Computed values

crystal; symmetry; system; theory; remark; electron affinity [eV]; measured
GeBi2S2Te2; -; free-standing 2D crystal; DFT (PBE); doubtful; 5.11; -
brucite MgH2O2; -; free-standing 2D crystal, 3 layers; HSE06@PBE; -; 0.84; -
ordered Sn0.5Ge0.5O2(110) surface; I41md; 4.7 Å film; DFT (PBE); -; 6.19; -
YNbO4; P2/c; (001) surface, 5.3 Å film; HSE06@PBE; -; 2.38; -
Bi2SSeTe; R3m; free-standing 2D crystal, 3 layers; HSE06@PBE; doubtful; 5.43; -
BiSbGa2Te6; Pm; free-standing 2D crystal, 1 layer; PBE+D3(BJ); doubtful; 4.51; -
ordered Ga0.5Al0.5N(11-20) surface; P3m1; 6.3 Å film; DFT (PBEsol); -; 3.64; -
Ba3GaN3; P63/m; (0001) surface, 8.5 Å film; LAK; -; 2.23; -
B2NP(11-20) surface; R3m; 5.8 Å film; optB88-vdW; -; 4.38; -
Y2SSe2(11-20) surface; P-6m2; 4.4 Å film; HSE06@PBE; -; 3.46; -
SnSSe; P63mc; free-standing 2D crystal, 3 layers; r2SCAN+D3(BJ); doubtful; 5.96; -
Sc2Ni2SnTe(11-20) surface; R3m; 4.3 Å film; DFT (PBEsol); -; 3.59; -
Cd2SSe; R3m; (11-20) surface, 6.3 Å film; DFT (PBEsol); -; 4.14; -
ordered Si0.5Sn0.5(0001) surface; P-6m2; 20.9 Å film, hydrogen-capped; WC; -; 4.14; -
ZrO2 (zirconia); P42/nmc; (100) surface plane, 9.0 Å film; HSE06@PBE; -; 1.38; ZrO2 (phase not stated): electron affinity = 2.5 eV
Mg3ZnO4; R-3m; (11-20) surface, 6.0 Å film; DFT (PBEsol); -; 3.32; -
WSSe; P3m1; free-standing 2D crystal, 3 layers; PBE+D3(BJ); doubtful; 3.92; -
SiO2 (silica); Cc; (010) surface plane, 8.8 Å film; HSE06@PBE; -; 4.41; SiO2 (amorphous): electron affinity = 0.9 eV (300 K, approximate)
Sb2S3; P-3m1; sheet, 1 layer; PBE+D3(BJ); -; 5.08; -
Sb2Se3 (antimony selenide); -; free-standing 2D crystal; r2SCAN meta-GGA; -; 4.61; -
M'-YTaO4; P2/c; (010) surface, 16.3 Å film; DFT (PBE); -; 3.46; -
ordered Hf0.5Ti0.5O2; -; (100)-cut slab, about 8 Å thick; DFT (PBE); -; 3.78; -
Mg2Hg2ZnTe5(010) surface; Cm; 9.0 Å film; WC; -; 3.88; -
NaLiNb2Br12; Pc; sheet, 1 layer; DFT (PBE); -; 5.22; -
ordered Sb2Se1.5Te1.5(010) surface; C2/m; 4.1 Å film; DFT (PBEsol); -; 3.58; -
zinc-blende aluminum phosphide(110) surface; -; 11.6 Å film; DFT (PBE); -; 4.50; -
MoSSe; Cm; free-standing 2D crystal, 2 layers; rev-vdW-DF2; doubtful; 4.07; -
ferroelectric LiTaO3; R3c; (11-20) surface, 10.3 Å film; DFT (PBE); -; 3.45; -
P (phosphorus); -; Si_P center in a sheet, 1 in 32; HSE06 hybrid DFT; -; 4.62; -
PbSnSTe(11-20) surface; R3m; 4.4 Å film; HSE06@PBE; -; 3.31; -
tetragonal scheelite bismuth vanadate(001) surface; -; 8.7 Å film; DFT (PBEsol); -; 5.18; -
wurtzite indium nitride(11-20) surface; -; 5.4 Å film; PBE+D3(BJ); -; 4.83; InN (P63mc): electron affinity = 5.8 eV (approximate value)